- thermal-mode ALD Mo on Mo(111) (precursor: MoOCl4, co-reactant: CH3OH), doses: 10 Pa for 2 s then 100 Pa for 10 s, with 5 s purges: a mean-field microkinetic model on RPBE//rev-vdW-DF2 (worse than guessing on published processes) (remark: this model missed its lab check; saturation is unsure, as dense layers rebuild the surface; etching; that may be false, as this functional puts deposition too far uphill) net Mo atom uptake per ALD cycle at 200 °C -2.0 atoms/nm², net Mo atom uptake per ALD cycle at 300 °C -59 atoms/nm², net Mo atom uptake per ALD cycle at 400 °C -4100 atoms/nm²